DFT results

rev-vdW-DF2 run on ordered Ba0.5Sr0.5At2 in P-3m1, 1/1 superlattice finished: directional harmonic mean hole mass ⟨1/mh*⟩⁻¹ = 0.551 m_0
r²SCAN+rVV10 run on V2CoIrNi2Si6 in Pm, 1/1 superlattice (remark: doubtful: the gap is so narrow that the bands may be inverted) finished: directional harmonic mean hole mass ⟨1/mh*⟩⁻¹ = 1.499 m_0
PBEsol run on BaMgPH in P3m1 finished: directional harmonic mean hole mass ⟨1/mh*⟩⁻¹ = 0.457 m_0, Hill-averaged shear modulus GH = 29.74 GPa, Young's modulus (Voigt–Reuss–Hill average) = 72.61 GPa, C11 = 111.6 GPa, C12 = 46.91 GPa, C13 = 26.72 GPa
PBEsol run on GdLuO3 in P3m1, 1/1 superlattice finished: directional harmonic mean hole mass ⟨1/mh*⟩⁻¹ = 0.938 m_0, highest spin moment of any atom = 6.772 μB
r²SCAN+D3(BJ) run on USbAsO6 in C2/m, 2 + 2 superlattice finished: directional harmonic mean hole mass ⟨1/mh*⟩⁻¹ = 1.417 m_0
AM05 run on Ba2CuAs in Fm-3m finished: directional harmonic mean hole mass ⟨1/mh*⟩⁻¹ = 0.295 m_0
r2SCAN run on RbCsKCu3P2 in R3m, 1/1 superlattice finished: directional harmonic mean hole mass ⟨1/mh*⟩⁻¹ = 1.223 m_0
rSCAN run on ordered LiAuSe0.5S0.5 in C2/m, 2/2 superlattice finished: directional harmonic mean hole mass ⟨1/mh*⟩⁻¹ = 0.500 m_0